Calculated properties

crystal, system, functional, remark, result
Si(001)-(2×1)-H surface with the in-plane lattice strained +3.0% from its unstrained value, "reaction SiH2(g) + H* → SiH3* (insertion in a surface bond) at a surface Si atom, 2.51 nm² cell", r2SCAN+rVV10, not checked against measurements; no saddle was found, activation barrier relative to the start of the reaction pathway 0.00 eV
non-crystalline Hf₂Si₂O₅N₂, "reaction Si-O + HF → Si-F + H-O of one molecule with one Si-O bond, mean over 2 typical bonds", r2SCAN on r2SCAN+rVV10 geometries, "barely checked against measurements; a learned potential made the glass; probably about 0.2 eV too low, to judge by coupled cluster on molecules; the search is unsure in glasses with a metal; many such bonds gave no path; the molecule may have easier ways to react; at some sites the attacked bond doesn't fully break; at some sites a higher saddle may lie on the way; at some sites it includes the molecule's move from another atom, where it may react more easily", activation energy Ea from the lowest-energy pre-reaction state at the bond 1.31 eV
amorphous SiO₂ surface with a coverage of 4.1 OH/nm², "etch step (*O)3SiF + H2(g) → (*O)2SiHF + *OH (H2 breaking the Si-O back bond), at the Si that starts bonded to F at 1.58, O at 1.60, O at 1.61 and O at 1.63 Å, whose 1.63 Å bond breaks, 1.45 nm² cell", HSE06-D3(BJ)//r2SCAN+rVV10 with a CCSD(T) cluster correction, "r2SCAN+rVV10 missed its lab check on barriers; one patch of a glass that a learned potential made; one site of one small amorphous model; the reference surface relaxed to a lower form; the surface is metastable, as it has a lower form", barrier height ΔE‡ above the adsorbed pre-reaction complex 2.66 eV; transition-state energy relative to the separated reactants 2.58 eV; reverse barrier height 2.42 eV
otherwise hydrogen-covered germanium (001)-(2×1) surface, "reaction NH3(g) → NH2* + H* (dissociative adsorption) at the two atoms of one dimer (bare Ge and bare Ge), 2.56 nm² cell", HSE06-D3(BJ)//r2SCAN+rVV10 with a ωB97M-V cluster correction, r2SCAN+rVV10 missed its lab check on barriers, ΔE‡ (from the adsorbed state) 1.45 eV; transition-state energy relative to the separated reactants 0.28 eV; activation energy of the reverse reaction 1.48 eV
amorphous Al2O3 with 7.2 OH per nm², "reaction C2H2N3* + H* → triazole at a full inhibitor layer of 1,2,4-triazole (bound by triazole + OH* → C2H2N3* + H2O; 2.7 per nm²), 1.11 nm² cell", rev-vdW-DF2//r2SCAN+rVV10, r2SCAN+rVV10 missed its lab check on layers' densities and losses; one patch of a glass that a learned potential made; the slab has a lower form, "activation energy 2.23 eV; energy change of reaction, with the products still adsorbed 1.00 eV; reaction energy to the separated products 2.63 eV; desorption energy E_des of the gas-phase product 1.63 eV"
β-Si3N4(0001) with 6.0 NH2 and 6.0 NH per nm², "etch step (*N)2SiF2 + H(g) → (*N)SiHF2 + *N• (H• breaking the Si-N back bond, from the Si side; once the site has reacted with 1 HF; the site also has a dative bond to *NH2), 1.50 nm² cell", rev-vdW-DF2//r2SCAN+rVV10, r2SCAN+rVV10 missed its lab check on barriers; a lower path may exist; semilocal DFT tends to lower or remove radicals' barriers, "barrier height measured from the adsorbed state 0.27 eV; transition-state energy relative to the separated reactants 0.03 eV; activation energy of the reverse reaction 0.02 eV; Ea,overall (largest rise from any state to a later one) 0.27 eV"
bare W(110), "reaction PhSH → S* + C6H5* + H* (in which further bonds part too; PhSH = benzenethiol), 1.13 nm² cell", RPBE//r2SCAN+rVV10, r2SCAN+rVV10 missed its lab check on barriers; a lower path may exist, barrier height measured from the adsorbed state 0.37 eV; transition-state energy relative to the separated reactants -0.98 eV
amorphous HfO2 with 6.7 OH per nm², "reaction O-H* + ZrCl4 → O-ZrCl3* + HCl (first ligand exchange), 1.19 nm² cell", RPBE//r2SCAN+rVV10, r2SCAN+rVV10 missed its lab check on barriers; one patch of a glass that a learned potential made; the saddle may be that of another motion, "ΔE‡ (from the adsorbed state) 0.86 eV; transition-state energy relative to the separated reactants -0.01 eV; backward barrier from the adsorbed products 0.02 eV; Ea,overall incl. desorption (largest energy increase from any state to a later one) 0.86 eV"